Q: What does DFT (r2SCAN) give for a neutral O vacancy defect in La$_{4}$Pt$_{6}$O$_{19}$ [No. 197] (oxygen-rich environment)?
A: The formation energy is 1.98 eV.

Task: estimate the DFT (r2SCAN) result for a neutral O vacancy defect in Ruddlesden–Popper Ba$_{3}$Sn$_{2}$O$_{7}$ (oxygen-rich environment).
Answer: formation energy 4.49 eV

Q: What does r2SCANh give for a neutral N vacancy defect in BeThN$_{2}$ [No. 4] (nitrogen-rich environment)?
A: The formation energy is 4.16 eV.

Q: What does DFT (r2SCAN) give for a neutral Ge vacancy defect in Ti$_{4}$Ge$_{2}$N$_{3}$ [No. 166] (germanium-rich environment)?
A: The formation energy is 0.04 eV.

Task: estimate the HSE06+D3 result for a neutral Te vacancy in Cs2SnTe3 [C2/m] (Te-rich).
Answer: formation energy 0.85 eV

Q: What does DFT (r2SCAN) give for a neutral N vacancy defect in CaZrN$_{2}$ [No. 15] (nitrogen-rich environment)?
A: The formation energy is 2.62 eV.

Q: What does DFT (r2SCAN) give for a neutral N vacancy defect in CoHf$_{29}$N$_{40}$ [No. 12] (nitrogen-rich environment)?
A: The formation energy is -0.73 eV.

Q: What does DFT (r2SCAN) give for a neutral N vacancy in CaBe2N2 [I4/mcm] (N-rich)?
A: The formation energy is 4.30 eV.

Task: estimate the DFT (r2SCAN) result for a neutral O vacancy defect in Na$_{2}$Mo$_{2}$O$_{7}$ [No. 64] (oxygen-rich environment).
Answer: formation energy 4.03 eV

Task: estimate the r2SCANh result for a neutral O vacancy defect in MgBeGeO$_{4}$ [No. 62] (oxygen-rich environment).
Answer: formation energy 5.44 eV

Q: What does DFT (r2SCAN) give for a neutral Cu vacancy in Cs6Cu12ScTi2Mo2ReTe8Se12S4 [C2] (Cu-rich)?
A: The formation energy is 1.04 eV.

Task: estimate the DFT (r2SCAN) result for a neutral O vacancy defect in rhombohedral perovskite LaCuO$_{3}$ (oxygen-rich environment).
Answer: formation energy 1.49 eV